According to PBEsol on r2SCAN geometries, vacancy-assisted zirconium migration in NbSi2 (P6_222) (Nb-site substitutional–vacancy pair, vacancy also on the Nb site) (remark: not checked against measurements) has an E_b(solute–vacancy), with E_b > 0 for attraction of 0.12 eV.
At the r2SCAN on HSE06 geometries level, the Ta_Hf-Zr_Hf associate in ferroelectric orthorhombic HfO2 (charge -1, spin 1, about C1 symmetry, nucleus: Zr with 7 O at 2.06 to 2.32 Å, part of the defect, 3.34 Å from the atom with the most spin) (remark: not checked against measurements; the electron may be partly the host's own) shows a C_Q(⁹¹Zr) of 17.4 MHz.
At the r2SCAN level, an In atom (bonded to 5 O; 3.31 Å from the defect) at an O vacancy (charge +2; the missing O was bonded to 1 In and 3 Zn; nearest metals Zn at 2.0 Å, Zn at 2.2 Å, Zn at 2.5 Å, In at 2.6 Å and In at 3.3 Å) in amorphous In-Zn-O with In:Zn = 1:5 (remark: such values missed their lab check, which had only other elements; a learned potential made the glass) shows a C_Q(¹¹⁵In) of -152 MHz and a η_Q of 0.68.
At the r2SCAN on HSE06 geometries level, the B_Si-Ti_Si associate in β-Si3N4 (charge 0, spin 1/2, about Cs symmetry, nucleus: Ti with 4 N at 1.86 to 1.96 Å, part of the defect, 1.96 Å from the atom with the most spin) shows a net unpaired spin inside the atomic Voronoi polyhedron of -0.016 electrons.